{"formula": "diamond cubic Si", "case": "Si–Al complex (Siᵢ–Al_{Si}), spin magnetic moments of 1 and 0 μB in charge states +2 and +1, respectively", "xc": "DFT-HSE06", "remark": "it has rearranged away from the named sites; such values missed their lab check", "relaxation energy (charge +2, from the geometry of charge +1) [eV]": 0.01, "Huang Rhys factor (charge +2, from the geometry of charge +1)": 0.32, "effective phonon energy (charge +2, along the +2/+1 configuration coordinate) [meV]": 34, "relaxation energy (charge +1, from the geometry of charge +2) [eV]": 0.01, "Huang Rhys factor (charge +1, from the geometry of charge +2)": 0.31, "effective phonon energy (charge +1, along the +2/+1 configuration coordinate) [meV]": 33}
{"formula": "zinc-blende GaAs", "sg": "F-43m", "case": "Sn on Ga's site next to a vacancy of Ga, charge 0, spin 1, about Cs symmetry, nucleus: As with 3 Ga at 2.44 to 2.46 Å, 3.71 Å from the atom with the most spin, mean of 2 alike", "xc": "DD-PBE0 on HSE06 geometries", "remark": "probably depends on the cell's size; rough, as it's sensitive to the k-mesh", "quadrupole coupling eQVzz/h of ⁷⁵As [MHz]": 30.1}